Simulation summary

trigonal RaAs2O6 (P-31m, trigonal) was studied in B1WC, where its computed band gap equals 4.99 eV.